crystal  space group  method  result
MnFeGa  Pnma  DFT (r2SCAN)  Drude plasma energy ħΩ_p 3.15 eV; RMS Fermi velocity 3.18 ×10⁵ m/s; resistivity–mean free path product (ρλ) 16.9 ×10⁻¹⁶ Ω m²; plasma frequency along the direction where it is lowest 2.17 eV; max. plasma freq. 4.45 eV; ρ_0λ along the best axis 8.73 ×10⁻¹⁶ Ω m²
Ba2YO4  I4/mmm, No. 139  DFT (r2SCAN)  Drude plasma energy ħΩ_p 1.51 eV; RMS Fermi velocity 1.62 ×10⁵ m/s; resistivity–mean free path product (ρλ) 40.7 ×10⁻¹⁶ Ω m²; plasma frequency along the direction where it is lowest 1.10 eV; max. plasma freq. 1.68 eV; ρ_0λ along the best axis 38.1 ×10⁻¹⁶ Ω m²
SrAgAuGa2  Imm2, No. 44  DFT (r2SCAN)  Drude plasma energy ħΩ_p 5.10 eV; RMS Fermi velocity 8.32 ×10⁵ m/s; resistivity–mean free path product (ρλ) 16.4 ×10⁻¹⁶ Ω m²; plasma frequency along the direction where it is lowest 4.80 eV; max. plasma freq. 5.39 eV; ρ_0λ along the best axis 14.6 ×10⁻¹⁶ Ω m²
Y10Au3As8O10  I4, No. 79  DFT (r2SCAN)  Drude plasma energy ħΩ_p 2.84 eV; RMS Fermi velocity 10.7 ×10⁵ m/s; resistivity–mean free path product (ρλ) 65.3 ×10⁻¹⁶ Ω m²; plasma frequency along the direction where it is lowest 0.13 eV; max. plasma freq. 3.48 eV; ρ_0λ along the best axis 43.6 ×10⁻¹⁶ Ω m²
Ca8In2Si  Immm, No. 71  DFT (r2SCAN)  Drude plasma energy ħΩ_p 1.60 eV; RMS Fermi velocity 3.19 ×10⁵ m/s; resistivity–mean free path product (ρλ) 64.8 ×10⁻¹⁶ Ω m²; plasma frequency along the direction where it is lowest 1.30 eV; max. plasma freq. 1.85 eV; ρ_0λ along the best axis 49.1 ×10⁻¹⁶ Ω m²
Ti2NbBi  P4/mmm, No. 123  DFT (r2SCAN)  Drude plasma energy ħΩ_p 3.67 eV; RMS Fermi velocity 3.78 ×10⁵ m/s; resistivity–mean free path product (ρλ) 14.7 ×10⁻¹⁶ Ω m²; plasma frequency along the direction where it is lowest 3.57 eV; max. plasma freq. 3.86 eV; ρ_0λ along the best axis 13.8 ×10⁻¹⁶ Ω m²
CaPt2Au10  Fmmm, No. 69  DFT (r2SCAN)  Drude plasma energy ħΩ_p 4.69 eV; RMS Fermi velocity 7.68 ×10⁵ m/s; resistivity–mean free path product (ρλ) 18.2 ×10⁻¹⁶ Ω m²; plasma frequency along the direction where it is lowest 4.00 eV; max. plasma freq. 5.08 eV; ρ_0λ along the best axis 16.1 ×10⁻¹⁶ Ω m²
MnFe  Imma  DFT (r2SCAN)  Drude plasma energy ħΩ_p 3.56 eV; RMS Fermi velocity 3.53 ×10⁵ m/s; resistivity–mean free path product (ρλ) 15.0 ×10⁻¹⁶ Ω m²; plasma frequency along the direction where it is lowest 2.03 eV; max. plasma freq. 4.76 eV; ρ_0λ along the best axis 8.86 ×10⁻¹⁶ Ω m²
Pd8Pt2Ga  C2/m, No. 12  DFT (r2SCAN)  Drude plasma energy ħΩ_p 3.95 eV; RMS Fermi velocity 2.64 ×10⁵ m/s; resistivity–mean free path product (ρλ) 10.4 ×10⁻¹⁶ Ω m²; plasma frequency along the direction where it is lowest 3.66 eV; max. plasma freq. 4.16 eV; ρ_0λ along the best axis 9.22 ×10⁻¹⁶ Ω m²
ZnGa  P4/mmm, No. 123  DFT (r2SCAN)  Drude plasma energy ħΩ_p 12.15 eV; RMS Fermi velocity 16.9 ×10⁵ m/s; resistivity–mean free path product (ρλ) 5.85 ×10⁻¹⁶ Ω m²; plasma frequency along the direction where it is lowest 11.51 eV; max. plasma freq. 12.45 eV; ρ_0λ along the best axis 5.56 ×10⁻¹⁶ Ω m²
TiNiGa  P-6m2, No. 187  DFT (r2SCAN)  Drude plasma energy ħΩ_p 4.06 eV; RMS Fermi velocity 4.28 ×10⁵ m/s; resistivity–mean free path product (ρλ) 13.5 ×10⁻¹⁶ Ω m²; plasma frequency along the direction where it is lowest 3.58 eV; max. plasma freq. 4.88 eV; ρ_0λ along the best axis 9.47 ×10⁻¹⁶ Ω m²
Ca2Pt4AuSi3  P-4m2, No. 115  DFT (r2SCAN)  Drude plasma energy ħΩ_p 4.76 eV; RMS Fermi velocity 5.67 ×10⁵ m/s; resistivity–mean free path product (ρλ) 12.7 ×10⁻¹⁶ Ω m²; plasma frequency along the direction where it is lowest 3.84 eV; max. plasma freq. 5.16 eV; ρ_0λ along the best axis 10.5 ×10⁻¹⁶ Ω m²
MgZn2-type ThMn2  -  DFT (r2SCAN)  Drude plasma energy ħΩ_p 2.63 eV; RMS Fermi velocity 2.47 ×10⁵ m/s; resistivity–mean free path product (ρλ) 18.8 ×10⁻¹⁶ Ω m²; plasma frequency along the direction where it is lowest 2.57 eV; max. plasma freq. 2.77 eV; ρ_0λ along the best axis 17.2 ×10⁻¹⁶ Ω m²
Zr4CuSi  P4/mcc, No. 124  DFT (r2SCAN)  Drude plasma energy ħΩ_p 2.96 eV; RMS Fermi velocity 2.51 ×10⁵ m/s; resistivity–mean free path product (ρλ) 15.9 ×10⁻¹⁶ Ω m²; plasma frequency along the direction where it is lowest 2.67 eV; max. plasma freq. 3.46 eV; ρ_0λ along the best axis 12.3 ×10⁻¹⁶ Ω m²
LiPa5S8  C2, No. 5  DFT (r2SCAN)  Drude plasma energy ħΩ_p 0.53 eV; RMS Fermi velocity 0.67 ×10⁵ m/s; resistivity–mean free path product (ρλ) 129 ×10⁻¹⁶ Ω m²; plasma frequency along the direction where it is lowest 0.44 eV; max. plasma freq. 0.64 eV; ρ_0λ along the best axis 95.4 ×10⁻¹⁶ Ω m²
MgZr5Sn3  P63/mcm  DFT (r2SCAN)  Drude plasma energy ħΩ_p 2.48 eV; RMS Fermi velocity 2.59 ×10⁵ m/s; resistivity–mean free path product (ρλ) 23.2 ×10⁻¹⁶ Ω m²; plasma frequency along the direction where it is lowest 1.46 eV; max. plasma freq. 3.77 eV; ρ_0λ along the best axis 11.2 ×10⁻¹⁶ Ω m²
ScRhSb2  P-3m1  DFT (r2SCAN)  Drude plasma energy ħΩ_p 3.26 eV; RMS Fermi velocity 4.72 ×10⁵ m/s; resistivity–mean free path product (ρλ) 25.4 ×10⁻¹⁶ Ω m²; plasma frequency along the direction where it is lowest 3.24 eV; max. plasma freq. 3.28 eV; ρ_0λ along the best axis 23.3 ×10⁻¹⁶ Ω m²
Dy3Ni6Al2  Im-3m, No. 229  DFT (r2SCAN)  Drude plasma energy ħΩ_p 2.23 eV; RMS Fermi velocity 2.33 ×10⁵ m/s; resistivity–mean free path product (ρλ) 26.3 ×10⁻¹⁶ Ω m²
MgMnP  P4/nmm, No. 129  DFT (r2SCAN)  Drude plasma energy ħΩ_p 1.74 eV; RMS Fermi velocity 2.23 ×10⁵ m/s; resistivity–mean free path product (ρλ) 39.3 ×10⁻¹⁶ Ω m²; plasma frequency along the direction where it is lowest 1.37 eV; max. plasma freq. 1.90 eV; ρ_0λ along the best axis 34.1 ×10⁻¹⁶ Ω m²
SrGa4Sn2  C2/c, No. 15  DFT (r2SCAN)  Drude plasma energy ħΩ_p 4.35 eV; RMS Fermi velocity 8.53 ×10⁵ m/s; resistivity–mean free path product (ρλ) 23.6 ×10⁻¹⁶ Ω m²; plasma frequency along the direction where it is lowest 2.51 eV; max. plasma freq. 5.12 eV; ρ_0λ along the best axis 17.7 ×10⁻¹⁶ Ω m²
Ca2LaIr  Pnma  DFT (r2SCAN)  Drude plasma energy ħΩ_p 1.72 eV; RMS Fermi velocity 2.49 ×10⁵ m/s; resistivity–mean free path product (ρλ) 45.1 ×10⁻¹⁶ Ω m²; plasma frequency along the direction where it is lowest 1.47 eV; max. plasma freq. 1.85 eV; ρ_0λ along the best axis 39.1 ×10⁻¹⁶ Ω m²
Hf2TiPd4As4  Pm  DFT (r2SCAN)  Drude plasma energy ħΩ_p 0.96 eV; RMS Fermi velocity 2.28 ×10⁵ m/s; resistivity–mean free path product (ρλ) 135 ×10⁻¹⁶ Ω m²; plasma frequency along the direction where it is lowest 0.73 eV; max. plasma freq. 1.07 eV; ρ_0λ along the best axis 95.5 ×10⁻¹⁶ Ω m²
Sc3Ru2PtGa3  P-62m, No. 189  DFT (r2SCAN)  Drude plasma energy ħΩ_p 3.60 eV; RMS Fermi velocity 3.73 ×10⁵ m/s; resistivity–mean free path product (ρλ) 16.0 ×10⁻¹⁶ Ω m²; plasma frequency along the direction where it is lowest 2.75 eV; max. plasma freq. 4.88 eV; ρ_0λ along the best axis 9.05 ×10⁻¹⁶ Ω m²
Y4ScPd5  P4/mmm, No. 123  DFT (r2SCAN)  Drude plasma energy ħΩ_p 5.74 eV; RMS Fermi velocity 6.73 ×10⁵ m/s; resistivity–mean free path product (ρλ) 10.4 ×10⁻¹⁶ Ω m²; plasma frequency along the direction where it is lowest 5.23 eV; max. plasma freq. 5.98 eV; ρ_0λ along the best axis 9.63 ×10⁻¹⁶ Ω m²
AgGeS2  Pmn21, No. 31  DFT (r2SCAN)  Drude plasma energy ħΩ_p 3.32 eV; RMS Fermi velocity 6.88 ×10⁵ m/s; resistivity–mean free path product (ρλ) 35.5 ×10⁻¹⁶ Ω m²; plasma frequency along the direction where it is lowest 0.41 eV; max. plasma freq. 5.66 eV; ρ_0λ along the best axis 12.5 ×10⁻¹⁶ Ω m²
CuSbSe2  R3m  r²SCAN+rVV10  Drude plasma energy ħΩ_p 2.21 eV; RMS Fermi velocity 4.04 ×10⁵ m/s; resistivity–mean free path product (ρλ) 41.8 ×10⁻¹⁶ Ω m²; plasma frequency along the direction where it is lowest 1.60 eV; max. plasma freq. 2.46 eV; ρ_0λ along the best axis 33.4 ×10⁻¹⁶ Ω m²
Y5Al2Bi2  Cmce, No. 64  r²SCAN+rVV10  Drude plasma energy ħΩ_p 1.25 eV; RMS Fermi velocity 2.35 ×10⁵ m/s; resistivity–mean free path product (ρλ) 81.5 ×10⁻¹⁶ Ω m²; plasma frequency along the direction where it is lowest 0.83 eV; max. plasma freq. 1.54 eV; ρ_0λ along the best axis 54.2 ×10⁻¹⁶ Ω m²
CaY2Ni9  R3m, No. 160  DFT (r2SCAN)  Drude plasma energy ħΩ_p 2.91 eV; RMS Fermi velocity 2.52 ×10⁵ m/s; resistivity–mean free path product (ρλ) 15.9 ×10⁻¹⁶ Ω m²; plasma frequency along the direction where it is lowest 2.51 eV; max. plasma freq. 3.08 eV; ρ_0λ along the best axis 14.6 ×10⁻¹⁶ Ω m²
LaYRu2Si2  P4mm, No. 99  DFT (r2SCAN)  Drude plasma energy ħΩ_p 2.78 eV; RMS Fermi velocity 2.82 ×10⁵ m/s; resistivity–mean free path product (ρλ) 19.5 ×10⁻¹⁶ Ω m²; plasma frequency along the direction where it is lowest 2.55 eV; max. plasma freq. 3.18 eV; ρ_0λ along the best axis 16.4 ×10⁻¹⁶ Ω m²
Sn2AsSe  R-3m, No. 166  r²SCAN+rVV10  Drude plasma energy ħΩ_p 6.10 eV; RMS Fermi velocity 7.84 ×10⁵ m/s; resistivity–mean free path product (ρλ) 11.6 ×10⁻¹⁶ Ω m²; plasma frequency along the direction where it is lowest 5.88 eV; max. plasma freq. 6.21 eV; ρ_0λ along the best axis 11.1 ×10⁻¹⁶ Ω m²
Ca5In3  I4/mcm  DFT (r2SCAN)  Drude plasma energy ħΩ_p 2.45 eV; RMS Fermi velocity 3.22 ×10⁵ m/s; resistivity–mean free path product (ρλ) 29.4 ×10⁻¹⁶ Ω m²; plasma frequency along the direction where it is lowest 2.16 eV; max. plasma freq. 2.95 eV; ρ_0λ along the best axis 21.5 ×10⁻¹⁶ Ω m²
Hf5Fe4Ir  P4/mmm, No. 123  DFT (r2SCAN)  Drude plasma energy ħΩ_p 3.26 eV; RMS Fermi velocity 4.32 ×10⁵ m/s; resistivity–mean free path product (ρλ) 21.7 ×10⁻¹⁶ Ω m²; plasma frequency along the direction where it is lowest 3.07 eV; max. plasma freq. 3.62 eV; ρ_0λ along the best axis 19.5 ×10⁻¹⁶ Ω m²